Calculated properties

NaTlSrCl6 (P-31c, no. 163) / r2SCAN+rVV10 / mean Bader atomic volume of sodium: 9.7 Å3 / mean Bader atomic volume of thallium: 17.6 Å3 / mean Bader atomic volume of strontium: 19.0 Å3 / mean Bader atomic volume of chlorine: 33.9 Å3